Simulation summary

| Formula | Space group | Theory | Mean density of states in a window of roughly ±0.2 eV centred on E_F [states/eV per atom] | Average electron speed at the Fermi level [10⁵ m/s] |
|---|---|---|---|---|
| rhombohedral In1 S1 Se1 Zr1 | R3m | optB88-vdW | 0.506 | 4.295 |
| orthorhombic Mo1 Ti3 | Amm2 | HSE06 | 0.954 | 3.221 |